crystal & theory & activation barrier from the adsorbed reactant [eV] \\
\hline
the reaction SiHOH* → OH* + SiH* on Si-terminated Mo3Si(110) & RPBE//rev-vdW-DF2 & 0.55 \\